Gd2Ge2O7 (No. 1) by r2SCAN and HSE06 (remark: signs depend on the cell's orientation) → piezoelectric strain coefficient (d11) -3.2 pC/N, piezoelectric strain coefficient (d12) -1.5 pC/N, piezoelectric strain coefficient (d13) 5.1 pC/N, piezoelectric strain coefficient (d14) -12.2 pC/N, piezoelectric strain coefficient (d15) -19.5 pC/N, piezoelectric strain coefficient (d16) -22.0 pC/N
Pr3Si2O7Cl3 (No. 4) by r2SCAN (remark: signs depend on the cell's orientation) → piezoelectric strain coefficient (d14) -3.9 pC/N, piezoelectric strain coefficient (d16) -2.3 pC/N, piezoelectric strain coefficient (d21) 1.3 pC/N, piezoelectric strain coefficient (d22) -4.5 pC/N, piezoelectric strain coefficient (d23) -0.9 pC/N, piezoelectric strain coefficient (d25) -3.7 pC/N
Ba3TiMo2O9 (C2) by r2SCAN+U and PBEsol+U (remark: signs depend on the cell's orientation) → piezoelectric strain coefficient (d34) -5.4 pC/N, piezoelectric strain coefficient (d36) 4.2 pC/N
Mg3SeS2 (No. 9) by r2SCAN (remark: signs depend on the cell's orientation) → piezoelectric strain coefficient (d31) 2.7 pC/N, piezoelectric strain coefficient (d32) 2.7 pC/N, piezoelectric strain coefficient (d33) -5.4 pC/N, piezoelectric strain coefficient (d35) -0.1 pC/N